PBEsol predicts that randomly placed Si atoms on Al sites in IrAl in Pm-3m (6.1 per 100 lattice sites, or 12% of the Al sites) (remark: a cell changed shape, which a film might not allow) has a density of 13.6 g/cm³ and a volume change from the perfect crystal with as many sites (uncertain by 0.5 points or more) of 0.2 %.
rev-vdW-DF2 gives solid Pb(C14H23)2 (C14H23 has SMILES CC(C)c1cc(C(C)C)c(C(C)C)[cH-]1) (molecular crystal, space group P-1, 1 formula unit per primitive cell) a density of 1.504 g/cm³ and a lowest optical phonon wavenumber at Γ of 33 cm-1.
rev-vdW-DF2 predicts that solid Mn(C13H23)2 (C13H23 has SMILES C=C(C=C([CH2-])C(C)(C)C)C(C)(C)C) (C2/c molecular crystal with 4 formula units in the primitive unit cell) has a density of 1.110 g/cm³ and a lattice constant along the unique axis of 11.858 Å.
PBEsol predicts that a random distribution of Nb on the Al sublattice of NiAl in Pm-3m, cubic (starting from ferromagnetic order, with defects on 24% of aluminum positions, or 11.8 out of 100 sites in the crystal) has a density of 6.77 g/cm³ and a volume change from the perfect crystal with as many sites (uncertain by 0.5 points or more) of 6.3 %.